Task: estimate the r2SCAN+rVV10 result for a substrate-free ZrO2 film 8 cation layers thick, cut parallel to the (-101) plane of the monoclinic P21/c crystal (with 1 × (3 O replaced by 2 N) on each face per 35 Å² cell) (remark: not checked against measurements).
Answer: surface energy (mean of both faces, relative to the crystal and free NH3 and H2O at 0 K) 3.76 J/m2, energy relative to the bulk monoclinic (P21/c) phase and free NH3 and H2O at 0 K 1037.1 meV per cation, energy change from the bare film (per 3 O replaced by 2 N, taking up NH3 and giving off H2O, negative if favorable) 4.644 eV, magnitude of the difference between its faces' vacuum levels 0.00 eV and change in ionisation energy from the bare film (from the bulk band edge, mean of both faces) 0.24 eV

Task: estimate the one-shot HSE06 on r2SCAN+rVV10 orbitals and geometries result for a freestanding (100)-oriented HfO2 thin film 6 cation layers thick, cut from the ferroelectric orthorhombic Pca2_1 phase (polar axis c, with 1 HF taken up on each face per 25 Å² cell) (remark: not checked against measurements).
Answer: surface energy (mean of both faces, relative to the crystal and free HF at 0 K) 0.12 J/m2, energy relative to the bulk monoclinic (P21/c) phase and free HF at 0 K 104.0 meV per cation, energy of the crystal that it was cut from relative to the bulk monoclinic (P21/c) phase 71.9 meV per cation and energy change from the bare film (per HF taken up, negative if favorable) -2.222 eV

Task: estimate the LDA on r2SCAN+rVV10 geometries result for a freestanding (111)-oriented Hf0.5Zr0.5O2 thin film 5 cation layers thick, cut from the ferroelectric orthorhombic Pca2_1 phase (polar axis c, Hf and Zr in alternate planes, with 3 H2O taken up on each face and 1 × (H⁺ taken off on the positive face and H⁺ added on the negative face) per 45 Å² cell) (remark: not checked against measurements).
Answer: surface energy (mean of both faces, relative to the crystal and free H2O at 0 K) -0.26 J/m2, energy relative to the bulk monoclinic (P21/c) phase and free H2O at 0 K -31.0 meV per cation, energy of the crystal that it was cut from relative to the bulk monoclinic (P21/c) phase 43.3 meV per cation and energy change from the bare film (per cell, taking up H2O, negative if favorable) -10.496 eV